Computed values

Within HSE06 ΔSCF on r2SCAN+rVV10 geometries, a surface Hf atom (bonded to 6 O; 0.8 Å below the adsorbate-free surface's top heavy atom) beside intact adsorbed CO on bare monoclinic HfO2(001) (coverage 0.95 per nm²) (remark: its lab check passed, but had no case like this; the surface is metastable, as it has a lower form; a bond of the surface opens; less sure for a transition metal in a compound) is found to have a Hf 4f7/2 CLS relative to the substrate component of 0.19 eV.